We ran r²SCAN with half a core hole on an O atom (of a hydroxyl; neighbours Ga at 1.84 Å (which has 4 O), In at 2.15 Å (6 O); H at 0.987 Å; 0.99 Å from the defect) at interstitial H (charge +1; as a hydroxyl; nearest metals Ga at 2.2 Å, Ga at 2.5 Å, In at 2.6 Å, Ga at 2.8 Å and Ga at 3.0 Å) in amorphous In-Ga oxide (In:Ga = 1:5) (1 eV broadening, energy scale calibrated to ZnO's measured peak) (remark: such values missed their lab check; a learned potential made the glass) and found that its O K-edge XANES onset energy at σ = 0.25 Mb is 534.20 eV, its centroid energy of the O K-edge absorption spectrum between 528 and 548 eV is 540.54 eV, its energy of the 1st of 3 peaks in the oxygen K-edge X-ray absorption spectrum is 535.8 eV, its photon energy of O K-edge absorption peak 2 of 3 is 540.3 eV and its energy of the 3rd of 3 absorption maxima at the oxygen K edge is 546.8 eV. When the O atom (of those within 4 Å) whose 1s level changes most at an O vacancy (charge +2) in gallium zinc oxide (amorphous, 1 Ga per 5 Zn) is calculated with r²SCAN with half a core hole (remark: such values missed their lab check; a learned potential made the glass; some sites include a lasting rearrangement of the glass), the mean O K-edge absorption onset over 29 sites (cross-section threshold 0.25 Mb, 1 eV broadening, calibrated to the measured ZnO peak) is 531.78 eV, the min E_onset of the O K edge (29 sites, σ_abs = 0.25 Mb, broadening 1 eV, aligned to exp. ZnO peak) is 531.04 eV, the maximum O K-edge absorption onset over 29 sites (cross-section threshold 0.25 Mb, 1 eV broadening, calibrated to the measured ZnO peak) is 532.50 eV, the spread (1 s.d.) of the X-ray absorption onset at the oxygen K edge among 29 sites is 0.39 eV, the mean O K-edge absorption threshold energy over the 5 sites coordinated to 1 Ga and 2 Zn (defined at 0.25 Mb, 1 eV broadening, energy axis calibrated on the measured ZnO peak) is 531.55 eV and the mean O K-edge absorption threshold energy over the 12 sites coordinated to 1 Ga and 3 Zn (defined at 0.25 Mb, 1 eV broadening, energy axis calibrated on the measured ZnO peak) is 531.95 eV. When an O atom (neighbours Ga at 1.91 Å (which has 5 O), In at 2.06 Å (5 O), In at 2.16 Å (6 O)) in amorphous In-Ga-Zn-O (In:Ga:Zn = 1:4:1) (defect-free quenched configuration #3, spectral broadening 1 eV, measured ZnO peak used as the energy calibration standard) is calculated with r²SCAN with a full core hole (remark: such values missed their lab check; a learned potential made the glass), the O K-edge XANES onset energy at σ = 0.25 Mb is 531.66 eV, the centroid energy of the O K-edge absorption spectrum between 528 and 548 eV is 538.47 eV, the energy of the 1st of 2 peaks in the oxygen K-edge X-ray absorption spectrum is 533.4 eV and the photon energy of O K-edge absorption peak 2 of 2 is 538.8 eV. We ran r²SCAN with half a core hole on an O atom (neighbours Zn at 1.96 Å (which has 4 O), In at 2.12 Å (6 O), In at 2.22 Å (6 O), In at 2.32 Å (5 O); 2.15 Å from the defect) at an O vacancy (charge 0; the missing O was bonded to 3 In and 1 Zn; nearest metals In at 1.8 Å, Zn at 2.1 Å, In at 2.3 Å, In at 2.3 Å and Ga at 3.3 Å) in amorphous In-Ga-Zn-O (In:Ga:Zn = 2:1:1) (smeared by 1 eV, energy axis anchored to the peak position measured for ZnO) (remark: such values missed their lab check; a learned potential made the glass) and found that its O K-edge XANES onset energy at σ = 0.25 Mb is 530.82 eV, its centroid energy of the O K-edge absorption spectrum between 528 and 548 eV is 538.61 eV, its energy of the 1st of 3 peaks in the oxygen K-edge X-ray absorption spectrum is 532.9 eV, its photon energy of O K-edge absorption peak 2 of 3 is 541.3 eV and its energy of the 3rd of 3 absorption maxima at the oxygen K edge is 546.1 eV. When an O atom (neighbours Ga at 1.83 Å (which has 4 O), Zn at 1.85 Å (3 O), Zn at 2.01 Å (4 O); 2.59 Å from the defect) at an O vacancy (charge 0; the missing O was bonded to 2 Ga and 1 Zn; nearest metals Ga at 1.5 Å, Ga at 1.6 Å, Zn at 2.4 Å, Ga at 3.3 Å and Zn at 3.5 Å) in amorphous In-Ga-Zn-O (In:Ga:Zn = 1:3:6) (smeared by 1 eV, energy axis anchored to the peak position measured for ZnO) is calculated with r²SCAN with a full core hole (remark: such values missed their lab check; a learned potential made the glass), the O K-edge XANES onset energy at σ = 0.25 Mb is 531.92 eV, the centroid energy of the O K-edge absorption spectrum between 528 and 548 eV is 538.80 eV, the energy of the 1st of 3 peaks in the oxygen K-edge X-ray absorption spectrum is 534.7 eV, the photon energy of O K-edge absorption peak 2 of 3 is 537.9 eV and the energy of the 3rd of 3 absorption maxima at the oxygen K edge is 543.8 eV. We ran r²SCAN with a full core hole on an O atom (neighbours In at 2.07 Å (which has 4 O), Ga at 2.11 Å (6 O), In at 2.17 Å (6 O), In at 2.21 Å (5 O)) in indium gallium oxide (amorphous, 3 In per 1 Ga) (defect-free quenched configuration #7, spectral broadening 1 eV, measured ZnO peak used as the energy calibration standard) (remark: such values missed their lab check; a learned potential made the glass) and found that its O K-edge XANES onset energy at σ = 0.25 Mb is 531.82 eV, its centroid energy of the O K-edge absorption spectrum between 528 and 548 eV is 538.33 eV, its energy of the 1st of 4 peaks in the oxygen K-edge X-ray absorption spectrum is 533.7 eV, its photon energy of O K-edge absorption peak 2 of 4 is 535.9 eV, its energy of the 3rd of 4 absorption maxima at the oxygen K edge is 538.9 eV and its O K-edge XAS peak position (4th of 4 peaks) is 543.6 eV. We ran r²SCAN with half a core hole on an O atom (neighbours Ga at 1.83 Å (which has 4 O), Zn at 2.00 Å (4 O), In at 2.11 Å (5 O); 2.72 Å from the defect) at an O vacancy (charge 0; the missing O was bonded to 2 In and 2 Zn; nearest metals Zn at 1.8 Å, In at 1.9 Å, Zn at 2.1 Å, In at 2.4 Å and Ga at 3.4 Å) in amorphous In-Ga-Zn-O (In:Ga:Zn = 4:2:3) (smeared by 1 eV, energy axis anchored to the peak position measured for ZnO) (remark: such values missed their lab check; a learned potential made the glass) and found that its O K-edge XANES onset energy at σ = 0.25 Mb is 530.95 eV, its centroid energy of the O K-edge absorption spectrum between 528 and 548 eV is 539.01 eV, its energy of the 1st of 5 peaks in the oxygen K-edge X-ray absorption spectrum is 533.2 eV, its photon energy of O K-edge absorption peak 2 of 5 is 537.8 eV, its energy of the 3rd of 5 absorption maxima at the oxygen K edge is 539.7 eV and its O K-edge XAS peak position (4th of 5 peaks) is 542.2 eV. We ran LAK with a full core hole on r²SCAN geometries on an O atom (neighbours Ga at 1.80 Å (which has 4 O), Ga at 1.86 Å (4 O), In at 2.22 Å (5 O)) in indium gallium oxide (amorphous, 1 In per 2 Ga) (defect-free quenched configuration #8, spectral broadening 1 eV, measured ZnO peak used as the energy calibration standard) (remark: such values missed their lab check; a learned potential made the glass) and found that its O K-edge XANES onset energy at σ = 0.25 Mb is 532.30 eV, its centroid energy of the O K-edge absorption spectrum between 528 and 548 eV is 538.78 eV, its energy of the 1st of 2 peaks in the oxygen K-edge X-ray absorption spectrum is 533.7 eV and its photon energy of O K-edge absorption peak 2 of 2 is 537.6 eV. When an O atom (neighbours Zn at 1.96 Å (which has 4 O), Zn at 2.03 Å (4 O), Zn at 2.03 Å (4 O), In at 2.16 Å (5 O)) in indium zinc oxide (amorphous, 1 In per 5 Zn) (quenched structure 6 without defects, reorganized into a lower-energy form, spectrum broadened by 1 eV, energy scale aligned using the measured ZnO peak) is calculated with r²SCAN with half a core hole (remark: such values missed their lab check; a learned potential made the glass), the O K-edge XANES onset energy at σ = 0.25 Mb is 531.68 eV, the centroid energy of the O K-edge absorption spectrum between 528 and 548 eV is 538.85 eV, the energy of the 1st of 5 peaks in the oxygen K-edge X-ray absorption spectrum is 533.8 eV, the photon energy of O K-edge absorption peak 2 of 5 is 536.3 eV, the energy of the 3rd of 5 absorption maxima at the oxygen K edge is 539.1 eV and the O K-edge XAS peak position (4th of 5 peaks) is 543.1 eV. We ran r²SCAN with a full core hole on an O atom (neighbours Ga at 1.88 Å (which has 4 O), Zn at 2.01 Å (4 O), Zn at 2.02 Å (4 O), Zn at 2.14 Å (4 O)) in a-InGaZnO4 at a low density of 5.24 g/cm³ (defect-free quenched configuration #8, spectral broadening 1 eV, measured ZnO peak used as the energy calibration standard) (remark: such values missed their lab check; a learned potential made the glass) and found that its O K-edge XANES onset energy at σ = 0.25 Mb is 532.58 eV, its centroid energy of the O K-edge absorption spectrum between 528 and 548 eV is 538.42 eV, its energy of the 1st of 3 peaks in the oxygen K-edge X-ray absorption spectrum is 534.7 eV, its photon energy of O K-edge absorption peak 2 of 3 is 536.0 eV and its energy of the 3rd of 3 absorption maxima at the oxygen K edge is 545.1 eV. We ran LAK with a full core hole on r²SCAN geometries on an O atom (of a hydroxyl; neighbours Ga at 1.90 Å (which has 5 O), In at 2.08 Å (5 O); H at 0.966 Å; 0.97 Å from the defect) at interstitial H (charge +1; as a hydroxyl; nearest metals In at 2.5 Å, Ga at 2.5 Å, Ga at 2.7 Å, Ga at 3.1 Å and Ga at 3.1 Å) in amorphous In-Ga oxide (In:Ga = 1:1) (1 eV broadening, energy scale calibrated to ZnO's measured peak) (remark: such values missed their lab check; a learned potential made the glass; includes a lasting rearrangement of the glass) and found that its O K-edge XANES onset energy at σ = 0.25 Mb is 533.62 eV, its centroid energy of the O K-edge absorption spectrum between 528 and 548 eV is 539.46 eV, its energy of the 1st of 3 peaks in the oxygen K-edge X-ray absorption spectrum is 536.2 eV, its photon energy of O K-edge absorption peak 2 of 3 is 541.0 eV and its energy of the 3rd of 3 absorption maxima at the oxygen K edge is 547.2 eV. When an O atom (neighbours Ga at 1.84 Å (which has 5 O), Ga at 1.87 Å (4 O)) in amorphous In-Ga-Zn-O (In:Ga:Zn = 2:3:1) (defect-free quenched configuration #5, spectral broadening 1 eV, measured ZnO peak used as the energy calibration standard) is calculated with LAK with a full core hole on r²SCAN geometries (remark: such values missed their lab check; a learned potential made the glass), the O K-edge XANES onset energy at σ = 0.25 Mb is 531.91 eV, the centroid energy of the O K-edge absorption spectrum between 528 and 548 eV is 538.32 eV, the energy of the 1st of 3 peaks in the oxygen K-edge X-ray absorption spectrum is 534.3 eV, the photon energy of O K-edge absorption peak 2 of 3 is 536.8 eV and the energy of the 3rd of 3 absorption maxima at the oxygen K edge is 542.1 eV.